Computed values

Within r²SCAN+rVV10, Sc4GeS2 [R-3m] is found to have a V/N of 19.9 A^3/atom. trigonal Ti2C [R-3m] was studied in r²SCAN, where its V/N equals 13.2 A^3/atom.